Simulation summary

formula & space group & case & functional & remark & result \\
\hline
Cr3Au5 & #65 & substitutional Cu on the Cr site (Cu_Cr) (8-fold site), 8.33% Cu-doped & DFT (r2SCAN) & not the ground state & cell parameter a 7.493 angstrom; b-axis length 8.449 angstrom; c-axis lattice parameter 4.270 angstrom; mean dopant–neighbour distance over the 8 closest atoms 2.729 angstrom; relative change in volume per atom -0.990 % \\
CdI2 & #166 & sheet, 1-layer slab & r2SCAN+D3(BJ) & - & electron effective mass 0.47 mₑ \\
half-Heusler TiNiGe & F-43m & - & DFT (PBEsol) & - & electron effective mass 0.90 mₑ \\
ordered W0.5Mo0.5S1.5Se0.5 & #8 & sheet, 1-layer slab & r2SCAN+D3(BJ) & - & mean nearest-neighbor separation 2.422 angstrom; geometric thickness (center to center of the outermost atoms) 3.269 angstrom; cell parameter a 3.202 angstrom; b-axis length 5.546 angstrom \\
Li3As & P63/mmc & (0001) surface, 7.8 Å film & PBEsol+D3(BJ) & - & VBM depth below vacuum 2.61 eV \\
NbMo2Se4Te2 & - & neutral Mo vacancy defect (Vac_Mo) (next to 6 Se) in a sheet, 27-atom simulation cell, with respect to the elemental phases & PET-OMAD-S (machine-learned potential) & - & ΔE_f 4.94 eV \\
Ta5Co & Cmmm & (010) surface, 13.3 Å film & DFT (r2SCAN) & - & electron work function 4.67 eV \\
MgSeO4 & #82 & substitutional vanadium on the Se site, 1 of 8 replaced & r2SCAN+rVV10 & - & total spin magnetic moment of the cell 1 μ_B; maximum site-projected spin moment 0.247 μ_B \\
Ca2Au3Bi & #191 & - & DFT (PBEsol) & - & enthalpy of formation -0.63 eV per atom \\
Zr3CoGe2 & #62 & (1 0 0) facet, 10.6 Å thick film & DFT (LDA) & doubtful: it includes the strain energy of another functional's geometry & specific surface energy 1.89 J/m2 \\
SrIr2Si2 & I4/mmm & neutral Si-on-Ir antisite, 45-atom cell & DFT (LDA) & - & density of states N(E) averaged over approximately E_F ± 0.4 eV 0.339 states/eV per atom \\
BeCdSe2 & Pmc21 & (010) surface, 13.9 Å film & PBEsol+D3(BJ) & doubtful: it includes the strain energy of another functional's geometry & specific surface energy 0.65 J/m2 \\
Mg6Pd5Sn & #12 & neutral N interstitial (N_i), 24 atoms per supercell & r2SCAN+rVV10 & - & density of states N(E) averaged over approximately E_F ± 0.4 eV 0.301 states/eV per atom \\
LaIr2B2N & #139 & - & r2SCAN+D3(BJ)+SOC & - & density of states N(E) averaged over approximately E_F ± 0.4 eV 0.183 states/eV per atom \\
ordered Sc4Sn0.5Ge1.5N & #38 & - & DFT (PBEsol) & - & density of states N(E) averaged over approximately E_F ± 0.4 eV 0.642 states/eV per atom; energy relative to the composition-weighted average of Sc4Sn2N and Sc4Ge2N in their I4/mmm forms 11.21 meV atom⁻¹ \\
Sb2Se2Te & #160 & substitutional Si on the Se site (Si_Se) (6-fold site), 1 of 14 replaced & HSE06+D3(BJ) & doubtful: it includes the strain energy of another functional's geometry & ΔE_sub 2.26 eV \\
ordered LaAs0.5Sb0.5 & #123 & - & DFT (r2SCAN) & - & cell parameter a 4.517 angstrom; c-axis lattice parameter 6.393 angstrom; mass density 6.041 g/cc; mean nearest-neighbor separation 3.194 angstrom; mean bond length at the Sb site for 6-fold coordination 3.195 angstrom \\
Na2Li2CaBi2 & #166 & substitutional P on the Bi site (P_Bi), 1 of 8 replaced & r2SCAN+SOC & - & ΔE_sub -0.14 eV \\
Ca4In2O & #141 & (0 0 1) facet, 20.5 Å thick film & DFT (r2SCAN) & - & electron work function 3.27 eV \\
NiZn6 & #63 & - & HISS & - & density of states N(E) averaged over approximately E_F ± 0.4 eV 0.195 states/eV per atom \\
Ca2Pt3PdAl4 & #115 & substitutional Au on the Pt site (Au_Pt) (4-fold site), 1 of 12 replaced & r2SCAN+SOC & doubtful: it includes the strain energy of another functional's geometry & ΔE_sub 0.99 eV \\
YCuS2 & P21/c & Zr substituting for Y, 1 in 8 & optPBE-vdW & - & total spin magnetic moment of the cell 0.943 μ_B; maximum site-projected spin moment 0.431 μ_B \\
AuHS & Aem2 & sheet, 1 layer & optB88-vdW & doubtful: it includes the strain energy of another functional's geometry & enthalpy of formation -0.08 eV per atom \\
Al2AsBi & #122 & (1 1 0) facet, 10.6 Å thick film & HSE12+SOC & - & calculated band gap 0.93 eV \\